Si(001)-(2×1)-H surface in which the nearest equivalent top-layer site not bonded to the reaction site holds one C atom, reaction H* + H* → H2(g) (recombinative desorption) at the two atoms of one dimer (Si-H and Si-H), periodic surface cell, 2.36 nm² by HSE06-D3(BJ)//r²SCAN+rVV10 (remark: not checked against measurements) → overall reaction energy, products separated 2.16 eV, reaction energy, final state = products on the surface before desorption 2.10 eV, E_des of the gaseous product 0.05 eV
reaction HOCO(g) → C(OH)(g) + O(g), parent molecule: hydroxyformyl radical by r²SCAN-D4//ωB97X-D3(BJ) (remark: not checked against measurements) → BDE at 0 K 6.78 eV
gas-phase ion-pair dissociation e⁻ + ZnHBr → ZnBr⁺ + H⁻ + e⁻ by PBE0-D3(BJ)//ωB97X-D3(BJ) (remark: not checked against measurements) → thermochemical threshold at 0 K 11.32 eV
anatase titanium dioxide in I4₁/amd, no. 141, pair made of a titanium monovacancy and a fluorine-for-oxygen substitution, q = -3 by r2SCAN → mean QTAIM charge q(O) of 2 atoms 3.8 Å from the centre of the defect -1.17 e, mean QTAIM charge q(Ti) of 4 atoms 3.9 Å from the centre of the defect 2.29 e
Ge-H oxidation of the Ge model cluster GeH(GeH₃)₂-H by HO₂⁻(aq), one-step oxidation pathway at c_etchant = 1 M, model with 3 additional explicit H₂O by LC-ωPBE-D3(BJ)/SMD//B3LYP-D4 (remark: this method missed its lab check; B3LYP-D4 and ωB97M-V disagree, so the saddle may be misplaced; ωB97M-V's barriers for Ge and SiGe are far above those from measured etch rates) → effective activation Gibbs energy at 25 °C (maximum rise above the lowest preceding minimum, reactants included) 157.7 kJ/mol, decadic logarithm of the Eyring–Polanyi rate per bond in s⁻¹ at 25 °C with etchant at 1 mol dm⁻³ -14.8
a free-standing (100) film of 7 cation layers cut from antipolar orthorhombic (Pbca) Hf0.5Zr0.5O2, indexed on a 10.0 × 5.2 × 5.1 Å cell, Hf and Zr in alternate planes, bare by r²SCAN+rVV10 (remark: not checked against measurements) → mean cation–O bond length for 2-coordinate O on the lower-vacuum-level side 1.98 Å, average Bader charge of 2-fold cation-coordinated oxygen at the lower-vacuum-level surface -1.23 e, mean cation–O bond length for 4-coordinate O on the lower-vacuum-level side 2.22 Å, average Bader charge of 4-fold cation-coordinated oxygen at the lower-vacuum-level surface -1.37 e
unsupported (210) nanosheet of 26 cation layers taken from cubic rock-salt MgO (Fm-3m), before adsorption by r²SCAN+rVV10 (remark: not checked against measurements) → effective coordination number (ECoN) of cation layer 13, counted from the surface (average of the two surfaces) 6.0
fluorinated rutile SnO2(110), with 9.3 F per nm², reaction Sn(acac)4* → Sn vacancy + Sn(acac)4(g) at a top Sn atom (originally bonded to 5 O and 1 F), 1.29 nm² cell by HSE06-D3(BJ)//r²SCAN+rVV10 (remark: not checked against measurements; a state may be metastable; crowded by its periodic images; sensitive to the slab's thickness) → E_des(etch product) 3.14 eV
reaction MoCl5(g) + 5/2 chd(g) → Mo(s) + 5/2 C6H6(g) + 5 HCl(g), chd: 1,3-cyclohexadiene by ωB97M-V with measured sublimation enthalpies (remark: this method missed its lab check) → 298 K reaction enthalpy -1.72 eV
a-InGaZnO₄ at a low density of 5.53 g/cm³, In atom (bonded to 6 O; 2.56 Å from the defect) at interstitial H (charge -1; as a hydroxyl; nearest metals In at 2.6 Å, In at 2.7 Å, In at 2.9 Å, Ga at 3.1 Å and In at 3.3 Å) by HSE06 on r²SCAN geometries (remark: such values missed their lab check, which had only other elements; a learned potential made the glass; metals trap two of the electrons, and in HSE06 such forms are almost never as stable as charge +1) → nuclear quadrupole interaction constant C_Q(¹¹⁵In) -167 MHz
(0001) surface of β-Si₃N₄ with NH₂ and NH coverages of 6.0 and 6.0 nm⁻², O atom (in C5H13O2Si; bonded to C and Si; one of 2 alike) of the adsorbed product of the step N-H* + Si(nPr)(OMe)3 → N-Si(nPr)(OMe)2* + MeOH, 0.67 nm⁻² coverage by PBEsol ΔSCF on r²SCAN+rVV10 geometries (remark: its lab check passed, but had no case like this; the product may have lower forms) → binding energy Eb of the oxygen 1s level with respect to the vacuum level of the surface without adsorbates (calibrated to one measured line) 536.43 eV
the gas-phase reaction [YCl3]2 → 2 YCl3 by a collision-limit estimate on CCSD(T)//PBE0-D3(BJ) (remark: not checked against measurements) → log10 k∞ (s⁻¹), upper bound, 200 °C -5.7, log10 k∞ (s⁻¹), upper bound, 300 °C -1.4, log10 k∞ (s⁻¹), upper bound, 400 °C 1.5